Simulation summary

r2SCAN run on amorphous phase of In-Ga-Zn-O with 2:1:3 cation stoichiometry, O atom (bonded to 1 Ga and 3 Zn; 3.88 Å from the defect) at interstitial H (charge -1; as a hydroxyl; nearest metals Zn at 2.4 Å, Zn at 2.5 Å, Ga at 2.5 Å, In at 2.8 Å and Ga at 3.0 Å) (remark: such values missed their lab check; a learned potential made the glass; metals trap two of the electrons, and in HSE06 such forms are almost never as stable as charge +1; includes a lasting rearrangement of the glass) finished: C_Q(¹⁷O) = -1.97 MHz, quadrupolar asymmetry parameter η_Q = 0.29
HSE06 on r²SCAN geometries run on amorphous ternary oxide containing gallium and zinc in a mole ratio of 1 to 2, O atom (bonded to 1 Ga and 2 Zn; 3.38 Å from the defect) at an O vacancy (charge 0; the missing O was bonded to 3 Ga; nearest metals Ga at 1.4 Å, Ga at 1.7 Å, Ga at 2.4 Å, Zn at 3.4 Å and Zn at 3.7 Å) (remark: such values missed their lab check; a learned potential made the glass; includes a lasting rearrangement of the glass) finished: C_Q(¹⁷O) = 4.95 MHz
HSE06 on r²SCAN geometries run on amorphous ternary oxide containing indium and gallium in a mole ratio of 1 to 1, O atom (bonded to 1 In and 2 Ga; 2.82 Å from the defect) at an O vacancy with one H 2.1 Å away (charge -1; as H on metal; the missing O was bonded to 3 Ga; the metals nearest to the vacant site are Ga at 1.7 Å, In at 1.7 Å, Ga at 2.7 Å, Ga at 3.3 Å and Ga at 3.4 Å) (remark: such values missed their lab check; a learned potential made the glass; metals trap two of the electrons, and in HSE06 such forms are almost never as stable as charge +1; includes a lasting rearrangement of the glass) finished: C_Q(¹⁷O) = 5.84 MHz
r2SCAN run on amorphous phase of In-Ga-Zn-O with 1:3:6 cation stoichiometry, O atom (bonded to 1 Ga and 2 Zn; 3.57 Å from the defect) at an O vacancy holding two H (charge +2; as one H on metal and a hydroxyl; the missing O was bonded to 2 Ga and 1 Zn; nearest metals Ga at 1.8 Å, Ga at 1.9 Å, Zn at 2.6 Å, Zn at 3.2 Å and Ga at 3.4 Å) (remark: such values missed their lab check; a learned potential made the glass) finished: C_Q(¹⁷O) = 4.43 MHz, quadrupolar asymmetry parameter η_Q = 0.20
LAK on r²SCAN geometries run on amorphous In-Ga-Zn oxide (In:Ga:Zn = 1:1:4), O atom (bonded to 4 Zn; 3.91 Å from the defect) at interstitial H (charge -1; as a hydroxyl; nearest metals Ga at 2.5 Å, Zn at 2.6 Å, Zn at 2.6 Å, Zn at 2.9 Å and Ga at 2.9 Å) (remark: such values missed their lab check; a learned potential made the glass; it may ionize in a larger cell; metals trap two of the electrons, and in HSE06 such forms are almost never as stable as charge +1) finished: C_Q(¹⁷O) = -2.52 MHz
HSE06 on r²SCAN geometries run on amorphous phase of In-Ga-Zn-O with 1:2:1 cation stoichiometry, O atom (neighbours Ga at 1.86 Å (which has 4 O), Zn at 2.08 Å (4 O), In at 2.15 Å (6 O), In at 2.42 Å (6 O); 2.62 Å from the defect) at an O vacancy holding one H (charge +1; as H on metal; the missing O was bonded to 1 In and 2 Ga; nearest metals Ga at 1.8 Å, In at 2.3 Å, Zn at 2.8 Å, Zn at 2.8 Å and Zn at 3.1 Å) (remark: such values missed their lab check; a learned potential made the glass; the sign means little, as η is near 1) finished: C_Q(¹⁷O) = -3.02 MHz, quadrupolar asymmetry parameter η_Q = 0.94
HSE06 on r²SCAN geometries run on amorphous ternary oxide containing gallium and zinc in a mole ratio of 1 to 5, O atom (bonded to 1 Ga and 2 Zn; 3.44 Å from the defect) at an O vacancy (charge 0; the missing O was bonded to 4 Zn; nearest metals Zn at 1.3 Å, Zn at 1.7 Å, Zn at 1.8 Å, Zn at 2.9 Å and Zn at 3.5 Å) (remark: such values missed their lab check; a learned potential made the glass) finished: C_Q(¹⁷O) = 5.26 MHz
LAK on r²SCAN geometries run on amorphous ternary oxide containing indium and gallium in a mole ratio of 2 to 1, O atom (bonded to 3 Ga; 2.50 Å from the defect) at an O vacancy holding two H (charge +2; as one H on metal and a hydroxyl; the missing O was bonded to 2 In and 2 Ga; nearest metals Ga at 1.8 Å, Ga at 1.9 Å, In at 2.7 Å, In at 3.2 Å and Ga at 3.5 Å) (remark: such values missed their lab check; a learned potential made the glass; includes a lasting rearrangement of the glass) finished: C_Q(¹⁷O) = 4.53 MHz
r²SCAN with semicore states run on amorphous ternary oxide containing gallium and zinc in a mole ratio of 5 to 1, O atom (bonded to 3 Ga at 1.86 to 1.91 Å), quenched structure 4, no defects (remark: such values missed their lab check; a learned potential made the glass) finished: C_Q(¹⁷O) = 5.44 MHz
r2SCAN run on amorphous ternary oxide containing indium and zinc in a mole ratio of 5 to 1, O atom (bonded to 4 In; 2.74 Å from the defect) at an O vacancy holding two H (charge +2; as one H on metal and a hydroxyl; the missing O was bonded to 2 In and 1 Zn; nearest metals Zn at 1.8 Å, In at 2.2 Å, In at 2.5 Å, In at 3.4 Å and In at 3.4 Å) (remark: such values missed their lab check; a learned potential made the glass) finished: C_Q(¹⁷O) = 3.50 MHz, quadrupolar asymmetry parameter η_Q = 0.72
r²SCAN with semicore states run on amorphous phase of In-Ga-Zn-O with 3:2:1 cation stoichiometry, O atom (bonded to 1 In and 2 Ga at 1.86 to 2.21 Å), quenched structure 4, no defects (remark: such values missed their lab check; a learned potential made the glass) finished: C_Q(¹⁷O) = 5.19 MHz
HSE06 on r²SCAN geometries run on amorphous In-Zn oxide (In:Zn = 2:1), O atom (bonded to 3 In; 2.95 Å from the defect) at an O vacancy with one H 3.3 Å away (charge -1; as H on metal; the missing O was bonded to 3 In and 1 Zn; the metals nearest to the vacant site are In at 1.8 Å, In at 1.9 Å, In at 2.0 Å, In at 3.4 Å and In at 3.5 Å) (remark: such values missed their lab check; a learned potential made the glass; metals trap two of the electrons, and in HSE06 such forms are almost never as stable as charge +1) finished: C_Q(¹⁷O) = 5.81 MHz